DFT results

Compound	System	Functional	Remark	Thermodynamic threshold energy at 0 K [eV]
gas-phase dissociative electron attachment e⁻ + GeH3(tBu) → GeH3 + tBu⁻	-	B2GP-PLYP-D3(BJ)//ωB97X-D3(BJ)	not checked against measurements	3.13
the gas-phase dissociative electron attachment e⁻ + Sn(iPr)(NMe2)3 → Sn(NMe2)3⁻ + iPr	-	ωB97M-V//ωB97X-D3(BJ)	not checked against measurements	0.09
electron-attachment-induced PF₃ loss from gas-phase CuCl(PF₃) giving CuCl⁻	-	r²SCAN-D4//ωB97X-D3(BJ)	not checked against measurements	0.42
gas-phase dissociative ionization e⁻ + nOctSH → CH3CH2CH2CH2CH2CH2CH2CH2⁺ (rearranged) + SH + 2 e⁻	parent molecule: 1-octanethiol	PBE0-D3(BJ)//ωB97X-D3(BJ)	not checked against measurements	9.87
CH₃OCF₂ + F⁺ + 2e⁻ channel in the electron ionization of gas-phase CF₃OCH₃	parent molecule: methyl trifluoromethyl ether	PBE0-D3(BJ)//ωB97X-D3(BJ)	-	22.73
gas-phase dissociative electron attachment e⁻ + GaMe(nPr) → Ga(nPr) + CH3⁻	-	CCSD(T)//ωB97X-D3(BJ)	not checked against measurements	1.37
the gas-phase dissociative ionization e⁻ + TiF4(C2H4) → TiF3(C2H4)⁺ + F + 2 e⁻	-	PBE0-D3(BJ)//ωB97X-D3(BJ)	not checked against measurements	12.94
gas-phase ion-pair dissociation e⁻ + PdOBr → PdBr⁺ + O⁻ + e⁻	-	ωB97M-V//ωB97X-D3(BJ)	not checked against measurements; unsure, as CCSD(T) disagrees	9.94
electron ionization of gaseous GaO(OH) with neutral loss of GaO to leave OH⁺ and 2 free electrons	-	B2GP-PLYP-D3(BJ)//ωB97X-D3(BJ)	not checked against measurements	16.91
the gas-phase dissociative electron attachment e⁻ + SeO3 → SeO2⁻ + O	-	B2GP-PLYP-D3(BJ)//ωB97X-D3(BJ)	not checked against measurements	0.11
gas-phase dissociative electron attachment e⁻ + GaMe2(O2CH) → GaMe2 + O2CH⁻	-	CCSD(T)//ωB97X-D3(BJ)	not checked against measurements	1.72
the gas-phase dissociative ionization e⁻ + Ga(NMe2)2 → Ga(NMe2)⁺ + NMe2 + 2 e⁻	-	PBE0-D3(BJ)//ωB97X-D3(BJ)	not checked against measurements	8.29
the gas-phase dissociative ionization e⁻ + CuCp(SMe2) → Cu(SMe2) + Cp⁺ + 2 e⁻	-	PBE0-D3(BJ)//ωB97X-D3(BJ)	not checked against measurements	11.53
gas-phase dissociative ionization e⁻ + InMe2(OMe) → InMe2⁺ + OCH3 + 2 e⁻	-	CCSD(T)//ωB97X-D3(BJ)	not checked against measurements	9.34
TaCl(NH₂)⁻ + Cl dissociation channel of electron attachment to an isolated TaCl₂(NH₂) molecule	-	PBE0-D3(BJ)//ωB97X-D3(BJ)	not checked against measurements; a ground state's spin is unsure	4.13
gas-phase ion-pair dissociation e⁻ + SiOBr → SiO⁺ + Br⁻ + e⁻	-	ωB97M-V//ωB97X-D3(BJ)	not checked against measurements	9.31
dissociative electron capture by gaseous WFCl₅ to give WCl₅ + F⁻	-	ωB97M-V//ωB97X-D3(BJ)	not checked against measurements	0.24
the gas-phase dissociative electron attachment e⁻ + SiH2(NH2)2 → SiH2(NH2) + NH2⁻	-	r²SCAN-D4//ωB97X-D3(BJ)	not checked against measurements	3.71
gas-phase electron-impact dissociative ionization e + Sb(OH)₂ → Sb(OH)⁺ + OH + 2e	-	CCSD(T)//ωB97X-D3(BJ)	not checked against measurements	11.37
the gas-phase ion-pair formation e⁻ + RuMe(CO)2 → RuMe(CO)⁻ + CO⁺ + e⁻	-	B2GP-PLYP-D3(BJ)//ωB97X-D3(BJ)	not checked against measurements; a ground state's spin is unsure	14.54
the gas-phase dissociative ionization e⁻ + IrCp(C2H4)2 → IrCp(C2H4) + C2H4⁺ + 2 e⁻	-	r²SCAN-D4//ωB97X-D3(BJ)	not checked against measurements	12.38
dissociative electron capture by gaseous FeOCl to give FeCl + O⁻	-	PBE0-D3(BJ)//ωB97X-D3(BJ)	not checked against measurements; a ground state's spin is unsure	3.07
dissociative electron capture by gaseous AlCl₂(OH) to give AlCl(OH) + Cl⁻	-	CCSD(T)//ωB97X-D3(BJ)	not checked against measurements	1.51
the gas-phase dissociative electron attachment e⁻ + Hdmap → (CH3)2NCH2CHCH3 + OH⁻	parent molecule: 1-dimethylamino-2-propanol	r²SCAN-D4//ωB97X-D3(BJ)	not checked against measurements	2.21